DFT results

Formula; Space group; Functional; Result
orthorhombic Gd₃O₇Sb; #63; r²SCAN; "electron mass (along a) 0.61 m_e; electron mass (along b) 0.61 m_e; electron mass (along c) 0.63 m_e"
tetragonal Ce₂FePt₃Si₄; #115; r²SCAN; states at Fermi level with spin-orbit coupling 0.59 per eV per atom
orthorhombic InSr₂Zn₃; #69; r²SCAN; "permittivity at 633 nm (ε1) -12; permittivity at 633 nm (ε2) 6.4"
triclinic MgO₅SiTi; #1; r2SCAN shifted to the HSE06 gap; "onset of direct absorption at 1 per μm 4.71 eV; calculated onset above band gap 0.11 eV; onset of direct absorption at 10 per μm 4.99 eV; direct absorption at 589 nm 0.00 per μm; efficiency of an ideal solar cell 0.5 μm thick by direct absorption 0.0 %"
tetragonal Ag₂AuCa₅; #140; r²SCAN; bulk modulus 36 GPa
monoclinic cesium chromium tribromide; #15; r2SCAN+U+rVV10; elastic constant (C46) 0.6 GPa
orthorhombic As₃Ni₅Sr; #63; r²SCAN; "colour CIELAB (L*) 79; colour CIELAB (a*) -1; colour CIELAB (b*) 12; colour CIELAB (C*) 12"
stibiopalladinite (Pd₅Sb₂); -; r²SCAN; mean interband ε2 from 800 to 2500 nm 51
fresnoite-type K₂O₈V₃; -; r2SCAN+U; "mean Bader basin volume (K) 20.6 Å³; mean Bader basin volume (V) 7.9 Å³; mean Bader basin volume (O) 17.9 Å³"
Mn4Co3Ni; I4/mmm; r²SCAN; "interband ε2 (3 eV) 23; interband ε2 (5 eV) 6.9"
hexagonal LuO₃Y; #194; r²SCAN; "electron density of states mass 0.45 m_e; effective density of conduction states at 300 K 7.6e+18 per cm³; distance to the next conduction band 0.43 eV; hole mass 1.5 m_e; hole density of states mass 1.6 m_e; effective density of valence states at 300 K 5.3e+19 per cm³"
orthorhombic Nb₂PdTa; #65; r²SCAN; "field gradient Vzz (Ta) -5.63 ×10²¹ V/m²; field gradient's asymmetry (Ta) 0.79; quadrupole coupling size (Ta) 431 MHz; highest NQR line (Ta) 86.3 MHz; field gradient Vzz (Nb) 4.29 ×10²¹ V/m²; field gradient's asymmetry (Nb) 0.09"